| formula | symmetry | method | hole effective mass (harmonic mean over directions) [m_0] | maximum phonon frequency at Γ (simulation cell) [cm⁻¹] | excess enthalpy over a mechanical mixture of P-4m2 Be2SeTe and P-4m2 Cd2SeTe [meV/atom] |
|---|---|---|---|---|---|
| BeCd3Se2Te2 | Fmm2 | r²SCAN+D3(BJ)-ATM | 0.293 | 430.9 | 16.21 |